Q: What does mTASK give for a substitutional F impurity at the O site (F_O) (next to 1 H and 1 P) in ferroelectric RDP (RbH2PO4) (1 out of 16) (remark: doubtful)?
A: The net spin moment of the cell is 1 μB.